Formula; Symmetry; Theory; Remark; Bulk over shear modulus; Longitudinal sound speed [km/s]; Transverse sound speed [km/s]; Mean sound speed [km/s]; Debye temperature [K]; Minimum lattice thermal conductivity [W/(m K)]
C6H9BrN2O6P2; #2; r2SCAN+rVV10; -; 2.06; 3.96; 2.15; 2.40; 324; 0.94
K6Mo4O21U2; #2; DFT-r2SCAN; -; 2.73; 3.37; 1.67; 1.88; 212; 0.54
Au4HfSc3; #166; DFT-r2SCAN; metallic, and in good metals electrons carry most of the heat; 3.13; 3.79; 1.79; 2.02; 223; 0.57
AlTa2V3; #166; DFT-r2SCAN; metallic, and in good metals electrons carry most of the heat; 2.49; 5.45; 2.79; 3.12; 377; 1.0